{"formula": "BBaCaFO3", "sg": "#174", "xc": "DFT (LDA)", "softest optical mode frequency at q = 0 (negative if unstable) [1/cm]": 107.5}
{"formula": "InGaN2", "sg": "P3m1", "case": "-3% uniaxial strain along [0001], other dimensions held", "xc": "DFT-PBEsol", "strain energy [meV/atom]": 12.64, "uniaxial stress (tension positive) [GPa]": -9.573}
{"formula": "Al3Nb", "sg": "#123", "xc": "DFT-PBEsol", "density of states within about 0.2 eV of the Fermi energy [states/eV per atom]": 0.437, "mean Fermi velocity ⟨v_F⟩ [10⁵ m/s]": 5.861}
{"formula": "AuCaSb", "sg": "#186", "case": "-2.4% uniaxial strain along [1-100]", "xc": "PET-OMat-S (machine-learned potential)", "softest optical mode frequency at q = 0 (negative if unstable) [1/cm]": 47.04}
{"formula": "As2GaIn3P2", "sg": "#25", "xc": "HISS", "ΔH_mix relative to In3GaP4 (Pmm2) and In3GaAs4 (Pmm2) [meV/atom]": 5.532}
{"formula": "Au2MgSc", "sg": "#194", "xc": "DFT-PBEsol", "ρ(300 K) [μΩ-cm]": 21.7}
{"formula": "CdHgS2", "sg": "I-42d", "case": "+1% biaxial strain in the (100) plane", "xc": "DFT-PBEsol", "softest optical mode frequency at q = 0 (negative if unstable) [1/cm]": 31.58}
{"formula": "AgTaNbMo3", "sg": "Cmm2", "xc": "HSE03", "density of states within about 0.2 eV of the Fermi energy [states/eV per atom]": 0.684}
{"formula": "Ir2Nb3Zr3", "sg": "#25", "xc": "DFT-PBEsol", "softest optical mode frequency at q = 0 (negative if unstable) [1/cm]": 107.3, "electron-phonon coupling constant λ": 0.512, "mean free path of electrons at 300 K [nm]": 3.721}
{"formula": "C3MoVW", "sg": "#174", "xc": "DFT-PBEsol", "density of states within about 0.2 eV of the Fermi energy [states/eV per atom]": 0.476, "Hill-averaged shear modulus G_H [GPa]": 222.9, "Hill-averaged Young's modulus [GPa]": 553.1, "c11 [GPa]": 594.2, "c12 [GPa]": 230.8, "c13 [GPa]": 175.6}
{"formula": "Cr3Ta4", "sg": "#191", "xc": "DFT-HSE06", "density of states within about 0.2 eV of the Fermi energy [states/eV per atom]": 0.521}
{"formula": "CdInMn", "sg": "#47", "xc": "PBEsol+DMFT", "largest lasting magnetic moment of any d shell in the paramagnetic regime [μ_B]": 3.058, "largest instantaneous d-electron local moment [μ_B]": 3.292}
{"formula": "GaHfPd", "sg": "#187", "xc": "DFT-PBEsol", "density of states within about 0.4 eV of the Fermi energy [states/eV per atom]": 0.678, "Hill-averaged shear modulus G_H [GPa]": 59.30, "Hill-averaged Young's modulus [GPa]": 156.9, "c11 [GPa]": 275.5, "c12 [GPa]": 136.0, "c13 [GPa]": 106.5}
{"formula": "TaNb2Sb3", "sg": "Imm2", "xc": "SevenNet-l3i5+D3(BJ) (machine-learned potential)", "softest optical mode frequency at q = 0 (negative if unstable) [1/cm]": 31.31}
{"formula": "Ag4CuSi", "sg": "#123", "xc": "DFT-r2SCAN", "formation enthalpy [eV/atom]": 0.31}
{"formula": "AlN6Sc5", "sg": "#10", "xc": "rMS-RPBEl", "remark": "doubtful", "conduction-band effective mass [m₀]": 0.25}
{"formula": "La2ScSn2", "sg": "#71", "xc": "DFT-r2SCAN", "V/N [Å³ per atom]": 30.8}
{"formula": "IrLiS2", "sg": "#156", "xc": "DFT-PBEsol", "softest optical mode frequency at q = 0 (negative if unstable) [1/cm]": 182.1}
{"formula": "Br4I2K2LiSc", "sg": "#87", "xc": "DFT-r2SCAN", "V/N [Å³ per atom]": 32.2}
{"formula": "KNaS", "sg": "#129", "xc": "revPBE0", "theoretical bandgap [eV]": 4.10}
{"formula": "Cd6SSeTe4", "sg": "#8", "xc": "DFT-PBEsol", "highest zone-center phonon frequency of the computed cell [1/cm]": 260.6, "ΔH_mix relative to Cd6S5Se (P31m) and Cd6Te5Se (P31m) [meV/atom]": 5.424}
{"formula": "La2Li3Ru", "sg": "#166", "xc": "SevenNet-0 (machine-learned potential)", "remark": "without LO-TO splitting", "highest-frequency Γ mode without LO–TO splitting [1/cm]": 465}
{"formula": "Al2Cu2Ru", "sg": "#156", "xc": "DFT-PBEsol", "bulk elastic modulus [GPa]": 138}
{"formula": "HK3Te", "sg": "#221", "xc": "DFT (LDA)", "theoretical direct gap E_g,dir [eV]": 2.933}